Computed values

optB88-vdW//rev-vdW-DF2 predicts that the surface reaction CH2NC_ads → CH2_ads + CN_ads at the Ni/Si-terminated (111) surface of NiSi (remark: not checked against measurements) has a reaction energy (each species adsorbed separately) of -0.32 eV. DD-PBE0 on HSE06 geometries gives the Ga_Si–Mg_Si center in alpha-quartz SiO2 (space group P3_221, #154) (defect charge 0, electron spin 1/2, point symmetry ~C1) a net spin on all the Ga atoms of 0.00 electrons, a net spin on all the Mg atoms of 0.00 electrons, a net spin on all the O atoms of 1.00 electrons and a net spin on all the Si atoms of 0.00 electrons. LAK on r2SCAN geometries predicts that a Ga atom (bonded to 4 O; 3.34 Å from the defect) at an O vacancy with one H 2.6 Å away (charge -1; as H on metal; the missing O was bonded to 1 In and 2 Ga; the metals nearest to the vacant site are Ga at 1.4 Å, In at 1.9 Å, Ga at 2.1 Å, Zn at 3.1 Å and Ga at 3.4 Å) in amorphous In-Ga-Zn-O (In:Ga:Zn = 1:4:1) (remark: such values missed their lab check; a learned potential made the glass; metals trap two of the electrons, and in HSE06 such forms are almost never as stable as charge +1) has a quadrupole coupling C_Q of ⁷¹Ga of -15.9 MHz. DFT-HSE06 gives the Ge_Zr–Ta_Zr center in monoclinic ZrO2 (charge 0, spin 1/2, about C1 symmetry, nucleus: Zr with 7 O at 2.05 to 2.28 Å, 3.65 Å from the atom with the most spin) (remark: hardly checked against measurements for such a metal; this charge is never the stable one; the isotropic part lacks core polarization) an axial ⁹¹Zr hyperfine coupling b (A∥ = a + 2b) of -1.42 MHz. HSE06 ΔSCF on r2SCAN+rVV10 geometries predicts that a C atom (bonded to 2 H, C and S) of intact adsorbed EtSH on hydroxylated m-HfO2(001) at a bridging OH coverage of 7.6 nm⁻² (adsorbate coverage of 0.95 per nm²) (remark: not checked against measurements) has a core-level C 1s binding-energy shift (relative to C bonded to 2 H, C and S in gaseous EtSH) of -0.59 eV. DFT-r2SCAN gives palladium diffusing by the vacancy mechanism in NbN (space group P-6m2, #187) (Nb-site species + V_Nb pair, chemical-potential range cut off by elemental precipitation or spontaneous vacancies, stability against other compounds not imposed) (remark: this method missed its lab check; diffusion in real samples may be far faster) an activation energy of diffusion with equilibrium vacancies (Nb-rich) of 5.65 eV and an activation energy of diffusion with equilibrium vacancies (N-rich) of 3.00 eV. RPBE ΔSCF on r2SCAN+rVV10 geometries gives a C atom (bonded to 2 H, C and Ga; one of 2 alike) of intact adsorbed GaEt3 on clean (100) facet of the cubic polymorph of TaN (distorted structure) (adsorbate coverage of 0.65 per nm²) (remark: its lab check passed, but had no case like this; the thin slab distorts; the surface is metastable, as it has a lower form; the slab is probably too thin, so it may be 0.4 eV off; the hole is probably overscreened in this small cell) a core-level C 1s binding energy (from the Fermi level, calibrated to one measured line) of 284.76 eV. DFT-r2SCAN predicts that I bound to the N vacancy in Ti2N (space group P4_2/mnm, #136) (I adjacent to 8 Ti and 3 N, with off-site displacement of host Ti) (remark: rough, from a coarse k-mesh) has a relaxation volume of 20.2 Å³. optB88-vdW//rev-vdW-DF2 gives the dissociation of adsorbed MoO2Br2 into adsorbed MoOBr2 and O on the I-covered, Si-terminated Mo3Si(110) surface (5.9 I nm⁻²) (surface cell area 1.35 nm²) (remark: the same calculation in rev-vdW-DF2 missed its lab check on clean surfaces' barriers; the layer rearranges into a higher form than its reference, and a lower one may exist) an activation barrier from the adsorbed reactant of 0.39 eV, an energy of the transition state relative to the gas-phase reactant of -0.26 eV and an energy of the transition state less that on the clean surface, both relative to the gas of 2.33 eV. optB88-vdW//rev-vdW-DF2 gives the reaction Rh(C2H4)2(acac)* → Rh(CH3C(O)CHC(CH2)O)(C2H4)2* + H* on Rh(211) precovered with 7.9 NH per nm² (1.78 nm² cell, acac: acetylacetonate) (remark: the same calculation in rev-vdW-DF2 missed its lab check on clean surfaces' barriers; it binds differently on the clean surface) an energy of the transition state less that on the clean surface, both relative to the gas of 2.19 eV. LAK on r2SCAN geometries predicts that an O atom (bonded to 2 Ga; 2.87 Å from the defect) at an O vacancy holding one H (charge -1; as H on metal; the missing O was bonded to 2 In, 1 Ga and 1 Zn; nearest metals Ga at 2.1 Å, In at 2.1 Å, Zn at 2.5 Å, In at 2.5 Å and In at 3.6 Å) in amorphous In-Ga-Zn-O (In:Ga:Zn = 3:2:1) (remark: such values missed their lab check; a learned potential made the glass; metals trap two of the electrons, and in HSE06 such forms are almost never as stable as charge +1; includes a lasting rearrangement of the glass) has a quadrupole coupling C_Q of ¹⁷O of 4.41 MHz. harmonic transition-state theory on optB88-vdW//rev-vdW-DF2 predicts that the reaction Al(N(CH3)2)(dmap)* → Al(dmap)* + N(CH3)2* on Al/Cu-terminated θ-CuAl2(101) (dmap: 1-dimethylamino-2-propoxide) (remark: the same calculation in rev-vdW-DF2 missed its lab check on barriers) has a log10 of the forward rate constant in s⁻¹ (200 °C) of 5.2, a log10 of the forward rate constant in s⁻¹ (300 °C) of 6.8, a log10 of the forward rate constant in s⁻¹ (400 °C) of 7.9 and a log10 of the backward rate constant in s⁻¹ (300 °C, per site at unit coverages) of 7.2. PBEsol on HSE06 geometries predicts that Ga on Si's site next to interstitial C in 4H-SiC (space group P63mc) (4H polytype, charge 0, spin 1/2, on the quasi-cubic site of Si, about Cs symmetry, nucleus: C with 1 C at 1.28 Å, 2 Si at 1.80 to 1.97 Å and 1 Ga at 2.20 Å, part of the defect and with the most spin, mean of 2 alike) has an isotropic ¹³C hyperfine coupling a of 78.8 MHz, an axial ¹³C hyperfine coupling b (A∥ = a + 2b) of 24.9 MHz and a net spin on the atom (in its Voronoi cell) of 0.262 electrons. G0W0@ωB97X-D3(BJ)//ωB97X-D3(BJ) predicts that gaseous Sc(NH2)(OiPr)2 (name: amidodiisopropoxoscandium) (remark: not checked against measurements) has a binding energy of occupied level 1 (counted from the highest, with levels of like energy grouped) of 9.0 eV, a binding energy of occupied level 2 (counted from the highest, with levels of like energy grouped) of 10.0 eV, a binding energy of occupied level 3 (counted from the highest, with levels of like energy grouped) of 12.0 eV, a binding energy of occupied level 4 (counted from the highest, with levels of like energy grouped) of 12.7 eV, a binding energy of occupied level 5 (counted from the highest, with levels of like energy grouped) of 12.9 eV and a binding energy of occupied level 6 (counted from the highest, with levels of like energy grouped) of 13.3 eV. DFT-PBEsol predicts that TaAl3 (space group I4/mmm, #139) (D0₂₂ lattice under equibiaxial tension in (100), out-of-plane stress relaxed) (remark: not checked against measurements; in r2SCAN an instability sets in before the peak) has an ideal biaxial strength (first peak of the true stress) of 15.1 GPa and an engineering biaxial strain at the peak stress of 10 %. RPBE on r2SCAN geometries predicts that the Zn_i defect in HfC (space group Fm-3m, #225) (remark: not checked against measurements) has a solution energy (against bulk Zn) of 6.39 eV.